DFT results

| compound | case | theory | remark | result |
|---|---|---|---|---|
| hydroxylated wurtzite ZnO(10-10), with 3.0 terminal OH, 3.0 bridging OH and 3.0 H2O per nm² | surface Zn atom (bonded to 4 O; 1.6 Å below the surface's top heavy atom; one of 8 alike) | HSE06 ΔSCF on r2SCAN+rVV10 geometries | its calibration, in a metal, may not carry over | core-level Zn 2p3/2 binding energy (from the vacuum level, calibrated to one measured line) 1026.19 eV |
| InGaZnO4 (amorphous, 6.9 surface OH per nm²) | surface Zn atom (bonded to 4 O; 2.5 Å below the adsorbate-free surface's top heavy atom) beside the adsorbed product of the step O-H* + AlMe3 → O-AlMe2* + CH4, coverage = 0.86/nm2 | HSE06 ΔSCF on r2SCAN+rVV10 geometries | its lab check passed, but had no case like this; one small patch, and a learned potential made the glass; the surface is metastable, as it has a lower form; its calibration, in a metal, may not carry over; the product may have lower forms | core-level Zn 2p3/2 binding energy (from the vacuum level of the adsorbate-free surface, calibrated to one measured line) 1026.14 eV |